Simulation summary

formula  symmetry  theory  calculated band gap [eV]
Cd2SeCl2  I-4m2, tetragonal  r2SCAN+D4  2.12
Sr13Sn5Te18  Cm, monoclinic  HSE06  1.46
ScHO  F-43m, cubic  r2SCAN+rVV10  3.35
K2AuP  Cmcm, orthorhombic  HSE06 with spin-orbit coupling  1.40
CaGeO3  R-3  HSE06  5.82
YSbBr3Cl3  R3, rhombohedral  HSE06+D3  4.26
chalcopyrite CaGeN2  -  DD-r2SCANH with spin-orbit coupling  4.67
CaNbVO6  Cm, monoclinic  HSE06  4.10